Computed values

crystal  space group  system  theory  remark  E_form [eV]
Pt2S2SeTe  Cm  neutral S-on-Pt antisite (next to 3 S, 1 Se and 2 Te), 36-atom cell, from the pure elements  MS-PBEl  doubtful: it includes the strain energy of another functional's geometry  2.7
Nb1 Zr2  #129  neutral vacancy on the niobium sublattice, Nb-rich environment, 24 atoms per supercell  DFT-HSE06  doubtful: it includes the strain energy of another functional's geometry  2.1
Cd4 S4 Te1 Zn1  #44  neutral native cadmium interstitial, 30-atom supercell, elemental reference states  BEEF-vdW  doubtful: it includes the strain energy of another functional's geometry  2.7
Cs1 I2 K2 O1 Rb1  #107  neutral native oxygen interstitial, 35-atom supercell, elemental reference states  DFT-HSE06  doubtful: it includes the strain energy of another functional's geometry  -0.9
GaAl3Sb4  Pm  neutral Al vacancy (site 1 of 3), 32-atom cell, from the pure elements  DFT-PBEsol  -  2.3
HfAgZn  I4mm  neutral Hf vacancy, 27-atom cell, from the pure elements  PET-OMat-S (machine-learned potential)  -  1.5
Ta2WCN2  P1  neutral W vacancy, 36-atom cell, from the pure elements  DFT-r2SCAN  -  3.7
Ba6 Bi3 O2  #139  neutral vacancy on the oxygen sublattice, 33-atom supercell, elemental reference states  DFT-r2SCAN  -  3.9